First-principles data

triclinic As2Cs2MoO9 (space group P-1) | r2SCAN | electron occupation of the 4p subshell per arsenic atom 1.2 | DOS-weighted average of E − E_VBM over occupied As 4p states -4.32 eV | electron occupation of the 2p subshell per oxygen atom 4.9 | DOS-weighted average of E − E_VBM over occupied O 2p states -2.04 eV
PbYbF7 (space group P21) | r2SCAN | electron occupation of the 6s subshell per lead atom 0.8 | DOS-weighted average of E − E_VBM over occupied Pb 6s states -7.54 eV | electron occupation of the 6p subshell per lead atom 0.6 | DOS-weighted average of E − E_VBM over occupied Pb 6p states -4.37 eV | electron occupation of the 5d subshell per ytterbium atom 0.9 | DOS-weighted average of E − E_VBM over occupied Yb 5d states -3.48 eV
monoclinic At6GdK3 (space group C2) | r2SCAN+rVV10 | electron occupation of the 3p subshell per potassium atom 6.0 | DOS-weighted average of E − E_VBM over occupied K 3p states -12.87 eV | electron occupation of the 5d subshell per gadolinium atom 1.8 | DOS-weighted average of E − E_VBM over occupied Gd 5d states -1.74 eV | electron occupation of the 4f subshell per gadolinium atom 7.1 | DOS-weighted average of E − E_VBM over occupied Gd 4f states -4.76 eV
cubic MnO4Sc2 (space group Fd-3m) | r2SCAN+U | electron occupation of the 3d subshell per manganese atom 5.2 | DOS-weighted average of E − E_VBM over occupied Mn 3d states -1.90 eV | electron occupation of the 3d subshell per scandium atom 1.2 | DOS-weighted average of E − E_VBM over occupied Sc 3d states -3.07 eV | electron occupation of the 2p subshell per oxygen atom 5.1 | DOS-weighted average of E − E_VBM over occupied O 2p states -2.67 eV
Sc2TeSe (space group P63/mmc) | r2SCAN | electron occupation of the 3d subshell per scandium atom 2.0 | Sc 3d-band center vs. EF (occupied states) -2.88 eV | electron occupation of the 5s subshell per tellurium atom 1.7 | Te 5s-band center vs. EF (occupied states) -12.60 eV | electron occupation of the 5p subshell per tellurium atom 4.7 | Te 5p-band center vs. EF (occupied states) -4.20 eV
rhombohedral ordered RaTe0.5S0.5 (space group R-3m) | r2SCAN+rVV10 | electron occupation of the 5s subshell per tellurium atom 1.9 | DOS-weighted average of E − E_VBM over occupied Te 5s states -9.09 eV | electron occupation of the 5p subshell per tellurium atom 5.4 | DOS-weighted average of E − E_VBM over occupied Te 5p states -0.70 eV | electron occupation of the 3p subshell per sulfur atom 5.5 | DOS-weighted average of E − E_VBM over occupied S 3p states -1.28 eV
monoclinic GeSc6Se5 (space group C2/m) | r2SCAN | electron occupation of the 3d subshell per scandium atom 1.9 | Sc 3d-band center vs. EF (occupied states) -3.19 eV | electron occupation of the 4s subshell per germanium atom 1.4 | Ge 4s-band center vs. EF (occupied states) -9.21 eV | electron occupation of the 4p subshell per germanium atom 3.4 | Ge 4p-band center vs. EF (occupied states) -2.54 eV
rhombohedral ordered Ta0.75Nb0.25Fe2 (space group R3m) | r2SCAN | electron occupation of the 5d subshell per tantalum atom 4.1 | Ta 5d-band center vs. EF (occupied states) -2.56 eV | electron occupation of the 4d subshell per niobium atom 4.4 | Nb 4d-band center vs. EF (occupied states) -2.35 eV | electron occupation of the 3d subshell per iron atom 6.7 | Fe 3d-band center vs. EF (occupied states) -2.73 eV
trigonal Cl6HgInK (space group P-31c) | r2SCAN+rVV10 | electron occupation of the 5p subshell per indium atom 1.4 | electron occupation of the 3p subshell per chlorine atom 5.5 | DOS-weighted average of E − E_VBM over occupied Cl 3p states -1.44 eV
Sr3CoNb2O9 (space group C2/m) | r2SCAN+U | electron occupation of the 3d subshell per cobalt atom 7.1 | DOS-weighted average of E − E_VBM over occupied Co 3d states -2.42 eV | electron occupation of the 4d subshell per niobium atom 2.6 | DOS-weighted average of E − E_VBM over occupied Nb 4d states -4.57 eV | electron occupation of the 2p subshell per oxygen atom 5.1 | DOS-weighted average of E − E_VBM over occupied O 2p states -3.07 eV
Yb5Pb3 (space group P63/mcm) | r2SCAN | electron occupation of the 6p subshell per lead atom 3.0 | Pb 6p-band center vs. EF (occupied states) -1.59 eV
orthorhombic La3Ni4Zn4 (space group Immm) | r2SCAN | electron occupation of the 3d subshell per zinc atom 9.9 | Zn 3d-band center vs. EF (occupied states) -7.30 eV
tetragonal SnTiZr (space group P4/nmm) | r2SCAN | electron occupation of the 4d subshell per zirconium atom 3.1 | Zr 4d-band center vs. EF (occupied states) -1.63 eV | electron occupation of the 3d subshell per titanium atom 2.9 | Ti 3d-band center vs. EF (occupied states) -1.43 eV | electron occupation of the 5s subshell per tin atom 1.3 | Sn 5s-band center vs. EF (occupied states) -8.02 eV
trigonal BiCl6LiSr (space group P-31c) | r2SCAN+rVV10 | electron occupation of the 6s subshell per bismuth atom 2.0 | DOS-weighted average of E − E_VBM over occupied Bi 6s states -8.66 eV | electron occupation of the 6p subshell per bismuth atom 1.8 | electron occupation of the 3p subshell per chlorine atom 5.6 | DOS-weighted average of E − E_VBM over occupied Cl 3p states -1.46 eV
monoclinic CaCuSr (space group C2/m) | r2SCAN | electron occupation of the 3d subshell per copper atom 9.9 | Cu 3d-band center vs. EF (occupied states) -2.95 eV
triclinic Fe5O24P6W (space group P1) | r2SCAN+U | electron occupation of the 2p subshell per oxygen atom 5.1 | DOS-weighted average of E − E_VBM over occupied O 2p states -4.28 eV
monoclinic C4H14N2O6P2Zn2 (space group P2_1/c) | r2SCAN+rVV10 | electron occupation of the 2p subshell per nitrogen atom 4.1 | DOS-weighted average of E − E_VBM over occupied N 2p states -4.61 eV | electron occupation of the 1s subshell per hydrogen atom 0.7 | DOS-weighted average of E − E_VBM over occupied H 1s states -4.44 eV | electron occupation of the 3d subshell per zinc atom 9.9 | DOS-weighted average of E − E_VBM over occupied Zn 3d states -3.86 eV
tetragonal Au3Cu12Pd (space group P4/mmm) | r2SCAN | electron occupation of the 4d subshell per palladium atom 9.5 | Pd 4d-band center vs. EF (occupied states) -3.17 eV | electron occupation of the 3d subshell per copper atom 9.8 | Cu 3d-band center vs. EF (occupied states) -2.70 eV | electron occupation of the 5d subshell per gold atom 9.7 | Au 5d-band center vs. EF (occupied states) -5.28 eV
orthorhombic Nb2O9P2 (space group Cmce) | r2SCAN | electron occupation of the 4d subshell per niobium atom 2.8 | DOS-weighted average of E − E_VBM over occupied Nb 4d states -5.14 eV | electron occupation of the 3p subshell per phosphorus atom 1.0 | DOS-weighted average of E − E_VBM over occupied P 3p states -8.63 eV | electron occupation of the 2p subshell per oxygen atom 4.9 | DOS-weighted average of E − E_VBM over occupied O 2p states -6.31 eV
CoNiPt6 (space group P4/mmm) | r2SCAN | electron occupation of the 3d subshell per cobalt atom 7.5 | Co 3d-band center vs. EF (occupied states) -2.75 eV | electron occupation of the 3d subshell per nickel atom 8.7 | Ni 3d-band center vs. EF (occupied states) -1.83 eV | electron occupation of the 5d subshell per platinum atom 8.9 | Pt 5d-band center vs. EF (occupied states) -3.64 eV
HfNiRhAu (space group Pmmm) | r2SCAN | electron occupation of the 5d subshell per hafnium atom 3.0 | Hf 5d-band center vs. EF (occupied states) -4.00 eV | electron occupation of the 3d subshell per nickel atom 8.9 | Ni 3d-band center vs. EF (occupied states) -2.20 eV | electron occupation of the 4d subshell per rhodium atom 8.4 | Rh 4d-band center vs. EF (occupied states) -3.33 eV
orthorhombic Ge2NiPt (space group Pmc2_1) | r2SCAN | electron occupation of the 3d subshell per nickel atom 8.9 | Ni 3d-band center vs. EF (occupied states) -2.57 eV | electron occupation of the 5d subshell per platinum atom 8.9 | Pt 5d-band center vs. EF (occupied states) -4.34 eV | electron occupation of the 4s subshell per germanium atom 1.5 | Ge 4s-band center vs. EF (occupied states) -9.32 eV
tetragonal Ga2Ti2V (space group P4/mbm) | r2SCAN | electron occupation of the 4p subshell per gallium atom 2.6 | Ga 4p-band center vs. EF (occupied states) -2.71 eV
monoclinic CsF6HgK2 (space group P2_1/c) | r2SCAN | electron occupation of the 5p subshell per cesium atom 5.9 | DOS-weighted average of E − E_VBM over occupied Cs 5p states -5.76 eV | electron occupation of the 3p subshell per potassium atom 6.0 | DOS-weighted average of E − E_VBM over occupied K 3p states -10.68 eV | electron occupation of the 5d subshell per mercury atom 9.5 | DOS-weighted average of E − E_VBM over occupied Hg 5d states -5.07 eV